Simulation summary

Q: What does DFT (r2SCAN) give for AlCa3N3 (space group P21/c, #14)?
A: The 3p orbital population per Al atom (occupied states) is 0.9, the barycentre of the filled part of the Al 3p band referenced to the valence band edge E_v is -2.34 eV, the 2p orbital population per N atom (occupied states) is 4.8 and the barycentre of the filled part of the N 2p band referenced to the valence band edge E_v is -1.29 eV.

Q: What does DFT (r2SCAN) give for Ho2S4Sr (space group Pnma, #62)?
A: The 5d orbital population per Ho atom (occupied states) is 1.8, the 3p orbital population per S atom (occupied states) is 4.9 and the barycentre of the filled part of the S 3p band referenced to the valence band edge E_v is -1.84 eV.

Q: What does r²SCAN+rVV10 give for TaNbTe4 (space group P-6m2)?
A: The 5d orbital population per Ta atom (occupied states) is 4.0, the occupied Ta 5d band centre relative to E_F is -2.42 eV, the 4d orbital population per Nb atom (occupied states) is 4.2, the occupied Nb 4d band centre relative to E_F is -2.33 eV, the 5s orbital population per Te atom (occupied states) is 1.8 and the occupied Te 5s band centre relative to E_F is -11.17 eV.

Q: What does r²SCAN+U+rVV10 give for Br5MnPbRb (space group C2/c, #15)?
A: The 4p orbital population per Rb atom (occupied states) is 6.0, the barycentre of the filled part of the Rb 4p band referenced to the valence band edge E_v is -9.68 eV, the 6s orbital population per Pb atom (occupied states) is 2.0, the barycentre of the filled part of the Pb 6s band referenced to the valence band edge E_v is -6.45 eV, the 6p orbital population per Pb atom (occupied states) is 1.4 and the 3d orbital population per Mn atom (occupied states) is 5.2.

Task: estimate the DFT (r2SCAN) result for As2BaO7Zn (space group P21/c, #14).
Answer: 4p orbital population per As atom (occupied states) 1.2, barycentre of the filled part of the As 4p band referenced to the valence band edge E_v -4.53 eV, 2p orbital population per O atom (occupied states) 5.1 and barycentre of the filled part of the O 2p band referenced to the valence band edge E_v -2.25 eV

Task: estimate the DFT (r2SCAN) result for TiRhPtIn (space group I-4m2).
Answer: 3d orbital population per Ti atom (occupied states) 2.8, occupied Ti 3d band centre relative to E_F -2.66 eV, 4d orbital population per Rh atom (occupied states) 8.4, occupied Rh 4d band centre relative to E_F -2.96 eV, 5d orbital population per Pt atom (occupied states) 8.9 and occupied Pt 5d band centre relative to E_F -4.24 eV

Q: What does DFT (r2SCAN) give for AsFrO8P2 (space group P-3, #147)?
A: The 4s orbital population per As atom (occupied states) is 0.6, the barycentre of the filled part of the As 4s band referenced to the valence band edge E_v is -11.62 eV, the 4p orbital population per As atom (occupied states) is 1.2, the barycentre of the filled part of the As 4p band referenced to the valence band edge E_v is -7.87 eV, the 3p orbital population per P atom (occupied states) is 1.1 and the barycentre of the filled part of the P 3p band referenced to the valence band edge E_v is -5.26 eV.

Q: What does DFT (r2SCAN) give for Pt3Ti (space group Pmmn, #59)?
A: The 3d orbital population per Ti atom (occupied states) is 2.8, the occupied Ti 3d band centre relative to E_F is -2.75 eV, the 5d orbital population per Pt atom (occupied states) is 8.9 and the occupied Pt 5d band centre relative to E_F is -3.74 eV.